Simulation summary

Within PBEsol, neutral nitrogen in an interstitial position in Hf-Ag-Zn compound Hf2AgZn2 (P4/mbm, No. 127) (30-atom cell) is found to have an electronic density of states near the Fermi level (within about 0.4 eV) of 0.546 states/eV per atom.
A neutral Ba vacancy (site 2 of 2) in Ba3ScBi2O9 (P-3m1) (30-atom cell) was studied in PBEsol, where its electronic density of states near the Fermi level (within about 0.4 eV) equals 0.185 states/eV per atom.
Within optB88-vdW, Pt substituting for Pd in Y3Ir2Pd (C2/m) (1 in 4) is found to have an electronic density of states near the Fermi level (within about 0.4 eV) of 0.455 states/eV per atom.
Within r2SCAN, neutral antisite hafnium on the zirconium sublattice in hafnium zirconium vanadium nitride HfZr2V2N5 (R-3m, No. 166) (40-atom cell) is found to have an electronic density of states near the Fermi level (within about 0.4 eV) of 0.503 states/eV per atom, a spin polarization near the Fermi level of 48.78 %, a total magnetic moment per cell of 15.02 μB and a largest on-site spin moment of 1.693 μB.
Within r²SCAN+SOC, a neutral Sc-on-Rh antisite in ScRh2Si (I4/mmm) (32-atom cell) is found to have an electronic density of states near the Fermi level (within about 0.4 eV) of 0.377 states/eV per atom.
Li substituting for Ge in Hf2Ge (I4/mcm) (1 in 8) was studied in PBEsol, where its electronic density of states near the Fermi level (within about 0.4 eV) equals 0.619 states/eV per atom.
Within r²SCAN+SOC, a neutral vacant calcium site in calcium lanthanum aluminum nitride Ca2LaAlN (P4/mmm, No. 123) (30-atom cell) is found to have an electronic density of states near the Fermi level (within about 0.4 eV) of 0.712 states/eV per atom.
A neutral Sb vacancy (next to 6 In and 2 Sb) in In6AsSb5 (Amm2) (24-atom cell) was studied in r2SCAN (remark: doubtful: it relaxed to a cell whose proportions differ from the given one's by over 8%), where its electronic density of states near the Fermi level (within about 0.4 eV) equals 0.384 states/eV per atom.
A neutral vacant calcium site (8-fold site) in Ca-Ga-Al compound Ca5Ga2Al (Fmmm, No. 69) (32-atom cell) was studied in r²SCAN+SOC, where its electronic density of states near the Fermi level (within about 0.4 eV) equals 0.767 states/eV per atom.
Aluminum at the tin position in Ta-Sn compound TaSn2 (I4/mcm, No. 140) (1 in 16) was studied in HSE06, where its electronic density of states near the Fermi level (within about 0.4 eV) equals 0.392 states/eV per atom.
Within TPSS, nitrogen at the boron position in AlB2-type TiB2 (1 in 16) is found to have an electronic density of states near the Fermi level (within about 0.4 eV) of 0.262 states/eV per atom.
Within PBEsol, Nb (Im-3m) is found to have an electronic density of states near the Fermi level (within about 0.4 eV) of 1.411 states/eV per atom.
Magnesium at the titanium position in titanium tantalum antimonide TiTa2Sb (P4_2/mmc, No. 131) (1 in 8) was studied in MS-PBEl, where its electronic density of states near the Fermi level (within about 0.4 eV) equals 0.879 states/eV per atom.
Zinc at the gold position in Pt-Au-Cu compound Pt2Au2Cu3 (P-1, No. 2) (1 in 8) was studied in PBEsol, where its electronic density of states near the Fermi level (within about 0.4 eV) equals 0.428 states/eV per atom.
Within SOGGA11, neutral antisite platinum on the tellurium sublattice in PtSTe (C2/m, No. 12) (36-atom cell) is found to have an electronic density of states near the Fermi level (within about 0.4 eV) of 0.301 states/eV per atom.
Pd9Au2Zn (P4/mmm) was studied in OFR2, where its electronic density of states near the Fermi level (within about 0.4 eV) equals 1.053 states/eV per atom.